Simulation summary

When trigonal silver fulminate (AgNCO) [R-3] (at 12 GPa) is calculated with HSE06, the calculated direct band gap is 4.280 eV.
We ran HSE06 on tetragonal Sr2OTe [P4/nmm] (using the Ba2OTe cell parameters) and found that its calculated direct band gap is 2.869 eV.
When Sn2HfGeN4 [Cm] (+3% uniaxial strain along [010], other dimensions held) is calculated with RS-DDH, the calculated direct band gap is 2.400 eV.
When In5GaN6 [P2/m] is calculated with HSE12, the calculated direct band gap is 1.661 eV.
When tetragonal Zn4MgSe2Te3 [I-4m2] is calculated with r²SCAN, the calculated direct band gap is 1.707 eV.
When rhombohedral KClF6 [R-3] (ε_[11-20] = +2.25%, uniaxial) is calculated with LDA, the calculated direct band gap is 3.365 eV.
We ran r²SCAN50 on HgCdSTe [P3m1] and found that its calculated direct band gap is 2.540 eV.
We ran r²SCAN on orthorhombic Ga2Al3PAs4 [Imm2] (under 2 GPa pressure) and found that its calculated direct band gap is 1.742 eV.
We ran HSE06 on monoclinic Ag2SiSe3 [P2_1/c] (ε_[010] = -3.6%, uniaxial) and found that its calculated direct band gap is 1.923 eV, its elastic strain energy is 3.513 meV/atom and its uniaxial stress (+ tensile, − compressive) is -1.259 GPa.
We ran r²SCAN on PbTe [P63/mmc] and found that its calculated direct band gap is 0.474 eV. Experiment gives PbTe (rocksalt, Fm-3m) a smallest direct gap of 0.32 eV (300 K, direct).
When BeZn3Te4 [R3m] is calculated with HSE06, the calculated direct band gap is 2.547 eV.
We ran GW (G0W0@r²SCAN) on orthorhombic Li4Na2PSb [Pmm2] and found that its calculated direct band gap is 1.570 eV.
We ran B3PW91 on orthorhombic InNa4I5 [Immm] (using the Na4AgI5 cell parameters) and found that its calculated direct band gap is 3.195 eV.
When trigonal ordered Ge0.25Si0.75 [P-3m1] is calculated with HSE06, the calculated direct band gap is 1.391 eV.
When monoclinic HfCaGeO5 [C2/c] (+3% equibiaxial strain in (001), other strain components zero) is calculated with PBEsol, the calculated direct band gap is 3.453 eV.
When trigonal AlCaGeH [P3m1] is calculated with LDA (VWN), the calculated direct band gap is 1.277 eV.
When Ba2AlNbO6 [Fm-3m] is calculated with AM05, the calculated direct band gap is 2.990 eV.
When trigonal Bi2LaLi3 [P-3m1] is calculated with PBEsol (remark: doubtful: the gap is so narrow that the bands may be crossed or inverted), the calculated direct band gap is 0.613 eV.
When Ca2Pb3O8 [C2/m] is calculated with r²SCAN, the calculated direct band gap is 1.846 eV.
When tetragonal GaInB2N4 [I-42m] (ε_[001] = +1.6%, uniaxial) is calculated with HSE06, the calculated direct band gap is 3.155 eV.
When rhombohedral ZnHg2BeTe4 [R3m] is calculated with mTASK, the calculated direct band gap is 0.773 eV.
We ran HSE06 on tetragonal GaInLi2Se4 [I-4] (under 8 GPa pressure) and found that its calculated direct band gap is 3.316 eV.
When rhombohedral Al5Ga2As2Sb5 [R3m] is calculated with vdW-DF3-opt2, the calculated direct band gap is 0.229 eV.
We ran WC on rhombohedral InLuB2O6 [R-3] and found that its calculated direct band gap is 4.115 eV.
We ran evGW@r²SCAN on monoclinic Al3GaN2P2 [Pm] (ε_[001] = +3%, uniaxial) and found that its calculated direct band gap is 2.118 eV.
When trigonal BiCaAsO6 [P312] (-0.5% (11-20) biaxial strain) is calculated with HSE06, the calculated direct band gap is 3.441 eV.
We ran HSE06 on cubic AlIrHfBa [F-43m] and found that its calculated direct band gap is 1.173 eV and its hole eff. mass (directional harmonic avg.) is 0.181 m_0.
We ran HSE06 on anatase-type SnO2 [I41/amd] and found that its calculated direct band gap is 3.939 eV and its ΔE (vs. Cc phase) is -313.8 meV/atom. As measured, SnO2 (P42/mnm) has a band gap of 3.5 eV (approximate).
We ran HISS on rhombohedral Al2Ga5As4Sb3 [R3m] (-0.5% (10-10) biaxial strain) and found that its calculated direct band gap is 0.625 eV, its elastic strain energy is 0.600 meV/atom and its average in-plane stress (tensile positive) is -0.770 GPa.
When triclinic ZnAu2GeTe2Se2 [P1] is calculated with HSE06, the calculated direct band gap is 1.927 eV.
When orthorhombic K2TeS2 [Cmc2_1] (using the Rb2TeS2 cell parameters) is calculated with HISS, the calculated direct band gap is 2.347 eV.
We ran HISS+SOC on trigonal BiLiH6 [P312] (remark: doubtful) and found that its calculated direct band gap is 0.904 eV.